First-principles data

Crystal  Space group  System  Theory  Remark  Result
ZrW2MoN2  P4mm  (110) surface, 4.3 Å thin film  HSE06  -  WF 3.92 eV
V2CSi  P63/mmc  neutral C-on-Si antisite, 32-atom cell  optB86b-vdW  -  average DOS within approximately ±0.4 eV of the Fermi level 0.602 states/eV per atom
PdAu3In2  C2/m  (100) surface, 12.0 Å thin film  HSE12s  -  theoretical band-gap energy 0.00 eV
ScTiIr  P31m  manganese substitutional on titanium, 1-in-9 replacement  BEEF-vdW  doubtful: it includes the strain energy of another functional's geometry  substitution energy E_sub 0.45 eV